Computed values

r²SCAN gives the (001) face of TmZrGa₄ intermetallic (space group #119) (remark: on the Tm side of (001)) a dissociative adsorption barrier of gas-phase N₂ (r2SCAN) of 0.00 eV. r²SCAN predicts that the (100) face of ScRu₃Al₂ intermetallic (space group #65) (remark: on the ScRu side of (100), with the saddle 0.32 eV below the gas) has a dissociative adsorption barrier of gas-phase N₂ (r2SCAN) of 0.00 eV.